DFT results

- Ca2Ir2O7 [Fd-3m]: DFT (r2SCAN) absorption of a small sphere in water (400 to 700 nm) 14 μm²/μm³, absorption of a small sphere in water (700 to 1350 nm) 31 μm²/μm³
- RbAgF₃ [I4/mcm, No. 140]: DFT (r2SCAN) absorption of a small sphere in water (400 to 700 nm) 17 μm²/μm³, absorption of a small sphere in water (700 to 1350 nm) 51 μm²/μm³